Calculated properties

transition-state theory on rev-vdW-DF2//r2SCAN+rVV10 run on bare Ru(0001) slab, reaction [C5H6O2]H* + CoCp2 → [C5H6O2]Co(C5H5)* + CpH (CoCp2 = bis(cyclopentadienyl)cobalt) at a full inhibitor layer of acetylacetone (enol) (bound by Hacac → C5H7O2* + ½ H2; 2.5 per nm²), 1.57 nm² periodic slab, gas held at 10 Pa (remark: not checked against measurements; with estimated vibrations) finished: lg(r_net / s⁻¹) per site, competing pathways excluded, T = 150 °C = -14.8, lg(r_net / s⁻¹) per site, competing pathways excluded, T = 250 °C = -12.1, lg(r_net / s⁻¹) per site, competing pathways excluded, T = 350 °C = -10.3